Calculated properties

| formula | space group | case | theory | remark | E_surf [J m⁻²] |
|---|---|---|---|---|---|
| Mg3ZnAl | C2/m | (110) surface, 12.5 Å film | hybrid DFT (HSE06) | doubtful: it includes the strain energy of another functional's geometry | 0.7 |
| (10-10)-oriented Sc2S3 surface | #167 | 5.5 Å thick film | HISS | doubtful: it includes the strain energy of another functional's geometry | 0.9 |
| (110)-oriented Nb5V surface | #12 | 9.2 Å thick film | DFT (PBEsol) | - | 2.6 |
| (110)-oriented MgSc2Zn surface | #225 | 4.8 Å thick film | DFT (PBEsol) | - | 1.2 |
| (100)-oriented Hf2MoPtSi2 surface | #31 | 11.1 Å thick film | r2SCAN+rVV10 | - | 2.7 |
| (110)-oriented Zr2O surface | #58 | 11.4 Å thick film | DFT (r2SCAN) | - | 2.1 |
| (100)-oriented Cs2AuBr7 surface | #139 | 15.9 Å thick film | PET-OMAD-S+D3(BJ) (machine-learned potential) | - | 0.2 |
| (100)-oriented PtSnS surface | #29 | 15.3 Å thick film | DFT (PBEsol) | - | 1.2 |